Calculated properties

- BaSrC3 (P-1): r2SCAN+rVV10 D_calc 4.64 g/cm^3, E_hull (compound itself excluded from the hull) 14 meV atom⁻¹, energy of cohesion 5.62 eV atom⁻¹
- LuIr₄B₄ (P2/c): r2SCAN meta-GGA D_calc 14.45 g/cm^3, E_hull (compound itself excluded from the hull) -3 meV atom⁻¹, energy of cohesion 6.98 eV atom⁻¹, density of states at the Fermi energy 0.25 per eV per atom